DFT results

* MgO (Fm-3m), Co on Mg's site, charge -1, spin 1, about Oh symmetry, nucleus: Co with 6 O at 2.21 Å, part of the defect and with the most spin: HSE06 (remark: transition-metal guests' couplings missed their lab check; the orbital term is left out, and may be large) one-third of the trace of the ⁵⁹Co hyperfine tensor -187 MHz, anisotropic ⁵⁹Co hyperfine parameter b (A∥ = a + 2b) 0.00 MHz